CCSD(T)//ωB97X-D3(BJ) gives the ionizing electron–W(CO)(NO) collision in the gas phase that yields the W(NO) cation, a neutral CO fragment and 2 free electrons (remark: not checked against measurements; some of this molecule's thresholds have a large triples correction; spin-contaminated; a ground state's spin is unsure) a thermochemical threshold energy at 0 K of 9.70 eV.
ωB97M-V//ωB97X-D3(BJ) predicts that the gas-phase dissociative electron attachment e⁻ + GaH2(OiPr) → GaH2⁻ + OiPr (remark: not checked against measurements) has a thermochemical threshold energy at 0 K of 2.85 eV.
PBE0-D3(BJ)//ωB97X-D3(BJ) predicts that the dissociation of an isolated ReBr5 molecule into ReBr4 and Br⁻ upon capture of a free electron (remark: not checked against measurements) has a thermochemical threshold energy at 0 K of -1.15 eV.
B2GP-PLYP-D3(BJ)//ωB97X-D3(BJ) gives the gas-phase dissociative electron attachment e⁻ + SnH2(tBu) → SnH2 + tBu⁻ (remark: not checked against measurements) a thermochemical threshold energy at 0 K of 1.50 eV.